According to ωB97X-D3(BJ), TS(Pt(CH₂CHCH₂)₂ + Si₂H₆ → Pt(CH₂CHCH₂)(SiH₃) + SiH₃CH₂CHCH₂, gas-phase silylation) (singlet path, step 1 of 2) has a Si–C distance (bond formed in the reaction) of 3.34 Å and a Si-C Mayer bond order (bond formed by the reaction) of 0.00.

At the scalar-relativistic CCSD(T) level, a pair of neutral N and Re atoms in vacuum (lowest electronic state found, relative to the separate atoms) (remark: not checked against measurements) shows a two-body interaction energy at 0.6 Å separation of 429.2 eV and a two-body interaction energy at 0.7 Å separation of 240.3 eV.

At the transition-state theory on rev-vdW-DF2//r2SCAN+rVV10 level, the reaction Ru(tmm)(CO)3 → Ru(tmm)(CO)2* + CO (Ru(tmm)(CO)3 = tricarbonyl(trimethylenemethane)ruthenium) on amorphous SiO₂ surface with 4.1 F atoms per nm² (1.45 nm² cell, gas at 10 Pa) (remark: this method missed its lab check on sticking probabilities; a lower path may exist; one patch of a glass that a learned potential made; the slab has a lower form) shows a log₁₀ of the net reaction rate per surface site (s⁻¹) at 150 °C, side reactions ignored of -18.1, a log₁₀ of the net reaction rate per surface site (s⁻¹) at 250 °C, side reactions ignored of -14.6, a log₁₀ of the net reaction rate per surface site (s⁻¹) at 350 °C, side reactions ignored of -12.2 and a log₁₀ of the net reaction rate per surface site (s⁻¹) at 450 °C, side reactions ignored of -10.4.

At the DFT (r2SCAN) level, Ta(Ge) in zinc-blende Ge₀.₅Si₀.₅ (ordered model, charge -1, 2 unpaired electrons) shows a radial distance R of the 4 nearest Si atoms from Ta of 2.49 Å and a longitudinal force constant ΦL(Ta–Si) for the 4 Si atoms nearest to Ta of 10.0 eV/Å².

At the PBEsol + non-self-consistent spin-orbit coupling on rescaled r2SCAN geometries level, a free-standing 1.34 nm diameter [110] nanowire of Nb (Im-3m) (36 atoms per repeat, 300 K, current along the wire) (remark: not checked against measurements; functionals differ widely on its moments; the k-mesh may miscount a channel) shows a Sharvin conductance of 10.5 G₀, a ballistic conductance per unit area of 0.590 ×10¹⁵ S/m², a ballistic conductance per unit area relative to bulk of 0.309 and a bulk-normalized conductivity (CRTA, same τ as bulk) of 0.109.

At the HSE06 on r2SCAN geometries level, an extra Mo atom in amorphous Ga2O3 (charge +5, Fermi level at mid-gap, mean over cells' lowest sites) (remark: not checked against measurements; a learned potential made the glass) shows a solution energy relative to a free Mo atom of -7.73 eV.

At the r2SCAN+rVV10 level, In-Nb co-doped m-ZrO₂ (P21/c), 6.25 cat% In and 6.25 cat% Nb (stress-free, one quasi-random Zr28In2Nb2O64 cell) (remark: not checked against measurements) shows a mean optical dielectric constant of 4.96.

At the HSE06 on r2SCAN+rVV10 geometries level, layered hexagonal AlN doped with 33.3 cat% In, held flat (stress-free, one quasi-random Al32In16N48 cell) (remark: not checked against measurements) shows a ΔEv relative to wurtzite (anion alignment) of 0.75 eV and a CBM relative to wurtzite CBM (aligned at the anions) of 0.21 eV.